Calculated properties

- TaAlN (No. 129): PET-MAD-S 1.6 (machine-learned potential) softest optical mode frequency at q = 0 (negative if unstable) 81.21 1/cm
- Hf3ZrS8 (P-4m2): SevenNet-0 (machine-learned potential) softest optical mode frequency at q = 0 (negative if unstable) 16.86 1/cm